1. Nb6SnAs (Pm-3, No. 200): r²SCAN+rVV10 ρ_calc 8.84 g/cm^3, energy relative to competing phases 50 meV per atom, cohesive energy 6.20 eV atom⁻¹, electronic density of states at the Fermi level N(EF) 1.03 per eV per atom
2. Rb4Mg3Hg3Te8 (P-1, No. 2): r²SCAN+rVV10 ρ_calc 5.23 g/cm^3, energy relative to competing phases 10 meV per atom, cohesive energy 2.60 eV atom⁻¹
3. NaInTe2 (I-42d): r2SCAN ρ_calc 4.25 g/cm^3, energy relative to competing phases -15 meV per atom, cohesive energy 2.76 eV atom⁻¹
4. Ca7Pb6La2Ge6Si3O34 (Pm): r2SCAN ρ_calc 5.43 g/cm^3, energy relative to competing phases 7 meV per atom, cohesive energy 5.49 eV atom⁻¹